First-principles data

[scalar-relativistic LDA] homonuclear pair of neutral boron atoms in isolation, lowest electronic state found, head-on collision, by centre-of-mass energy (remark: not checked against measurements): distance of closest approach (at 1000 eV) = 0.1618 Å, distance of closest approach (at 3000 eV) = 0.0777 Å
[scalar-relativistic CCSD(T)] pair of neutral P and Ar atoms in vacuum, lowest electronic state found, head-on collision, by centre-of-mass energy (remark: not checked against measurements): distance of closest approach (at 1000 eV) = 0.4338 Å, distance of closest approach (at 3000 eV) = 0.2697 Å
[scalar-relativistic ωB97M-V] pair of neutral Ar and Se atoms in vacuum, lowest electronic state found, head-on collision, by centre-of-mass energy (remark: not checked against measurements): distance of closest approach (at 1000 eV) = 0.528 Å, distance of closest approach (at 3000 eV) = 0.3535 Å
[scalar-relativistic r2SCAN] pair of neutral Ca and Rh atoms in vacuum, lowest electronic state found, head-on collision, by centre-of-mass energy (remark: not checked against measurements): distance of closest approach (at 1 eV) = 1.635 Å, distance of closest approach (at 3 eV) = 1.566 Å, distance of closest approach (at 10 eV) = 1.431 Å, distance of closest approach (at 30 eV) = 1.252 Å, distance of closest approach (at 100 eV) = 1.015 Å, distance of closest approach (at 300 eV) = 0.803 Å
[scalar-relativistic r2SCAN] pair of neutral Se and Bi atoms in vacuum, lowest electronic state found, head-on collision, by centre-of-mass energy (remark: not checked against measurements): distance of closest approach (at 300 eV) = 0.960 Å, distance of closest approach (at 1000 eV) = 0.712 Å, distance of closest approach (at 3000 eV) = 0.518 Å
[scalar-relativistic CCSD(T)] pair of neutral Cr and Cu atoms in vacuum, lowest electronic state found, head-on collision, by centre-of-mass energy (remark: not checked against measurements; less sure, as one determinant describes the pair poorly): distance of closest approach (at 1 eV) = 1.780 Å, distance of closest approach (at 3 eV) = 1.652 Å, distance of closest approach (at 10 eV) = 1.433 Å, distance of closest approach (at 30 eV) = 1.198 Å, distance of closest approach (at 100 eV) = 0.941 Å
[scalar-relativistic ωB97M-V] pair of neutral Mg and Br atoms in vacuum, lowest electronic state found, head-on collision, by centre-of-mass energy (remark: not checked against measurements; the basis may hold a barely bound electron too tightly): distance of closest approach (at 300 eV) = 0.698 Å
[scalar-relativistic r2SCAN] pair of neutral Co and Xe atoms in vacuum, lowest electronic state found, head-on collision, by centre-of-mass energy (remark: not checked against measurements; r2SCAN's free Co atom has a configuration that isn't the lowest in CCSD(T)): distance of closest approach (at 1 eV) = 2.162 Å, distance of closest approach (at 3 eV) = 1.917 Å, distance of closest approach (at 10 eV) = 1.636 Å, distance of closest approach (at 30 eV) = 1.382 Å, distance of closest approach (at 100 eV) = 1.099 Å
[scalar-relativistic LDA] pair of neutral Sr and I atoms in vacuum, lowest electronic state found, head-on collision, by centre-of-mass energy (remark: not checked against measurements): distance of closest approach (at 1 eV) = 2.161 Å, distance of closest approach (at 3 eV) = 2.070 Å, distance of closest approach (at 10 eV) = 1.872 Å, distance of closest approach (at 30 eV) = 1.600 Å, distance of closest approach (at 100 eV) = 1.256 Å, distance of closest approach (at 300 eV) = 0.960 Å
[scalar-relativistic MP2] an isolated pair of neutral P and Mn atoms, lowest electronic state found, head-on collision, by centre-of-mass energy (remark: not checked against measurements): distance of closest approach (at 1 eV) = 1.812 Å, distance of closest approach (at 3 eV) = 1.616 Å, distance of closest approach (at 10 eV) = 1.379 Å, distance of closest approach (at 30 eV) = 1.139 Å, distance of closest approach (at 100 eV) = 0.894 Å, distance of closest approach (at 300 eV) = 0.684 Å
[scalar-relativistic LDA] pair of neutral Si and Ga atoms in vacuum, lowest electronic state found, head-on collision, by centre-of-mass energy (remark: not checked against measurements): distance of closest approach (at 1 eV) = 1.687 Å, distance of closest approach (at 3 eV) = 1.594 Å, distance of closest approach (at 10 eV) = 1.410 Å, distance of closest approach (at 30 eV) = 1.172 Å, distance of closest approach (at 100 eV) = 0.898 Å, distance of closest approach (at 300 eV) = 0.688 Å
[scalar-relativistic MP2] an isolated pair of neutral Na and Sb atoms, lowest electronic state found, head-on collision, by centre-of-mass energy (remark: not checked against measurements): distance of closest approach (at 1 eV) = 2.152 Å, distance of closest approach (at 3 eV) = 1.953 Å, distance of closest approach (at 10 eV) = 1.603 Å, distance of closest approach (at 30 eV) = 1.282 Å, distance of closest approach (at 100 eV) = 0.996 Å, distance of closest approach (at 300 eV) = 0.756 Å
[scalar-relativistic r2SCAN] an isolated pair of neutral As and Zr atoms, lowest electronic state found, head-on collision, by centre-of-mass energy (remark: not checked against measurements; r2SCAN's free Zr atom has a configuration that isn't the lowest in CCSD(T)): distance of closest approach (at 1 eV) = 1.839 Å, distance of closest approach (at 3 eV) = 1.768 Å, distance of closest approach (at 10 eV) = 1.611 Å, distance of closest approach (at 30 eV) = 1.391 Å, distance of closest approach (at 100 eV) = 1.110 Å
[scalar-relativistic r2SCAN] pair of neutral Pd and Hg atoms in vacuum, lowest electronic state found, head-on collision, by centre-of-mass energy (remark: not checked against measurements): distance of closest approach (at 1000 eV) = 0.750 Å, distance of closest approach (at 3000 eV) = 0.551 Å
[scalar-relativistic LDA] pair of neutral Sr and Os atoms in vacuum, lowest electronic state found, head-on collision, by centre-of-mass energy (remark: not checked against measurements; lacks spin-orbit coupling, which matters here): distance of closest approach (at 1 eV) = 1.815 Å, distance of closest approach (at 3 eV) = 1.736 Å, distance of closest approach (at 10 eV) = 1.584 Å, distance of closest approach (at 30 eV) = 1.401 Å, distance of closest approach (at 100 eV) = 1.164 Å
[scalar-relativistic Hartree-Fock] pair of neutral P and Ta atoms in vacuum, lowest electronic state found, head-on collision, by centre-of-mass energy (remark: not checked against measurements; lacks spin-orbit coupling, which matters here): distance of closest approach (at 1 eV) = 1.850 Å, distance of closest approach (at 3 eV) = 1.753 Å, distance of closest approach (at 10 eV) = 1.570 Å, distance of closest approach (at 30 eV) = 1.329 Å, distance of closest approach (at 100 eV) = 1.052 Å, distance of closest approach (at 300 eV) = 0.807 Å